{"compound": "Y2CoRuSi2", "space_group": "P-4m2", "method": "DFT-r2SCAN", "electronic DOS at the Fermi energy [per eV per atom]": 0.43}
{"compound": "Li2CuSn2", "space_group": "I41/amd", "method": "DFT-r2SCAN", "cell volume per atom [A^3/atom]": 18.8}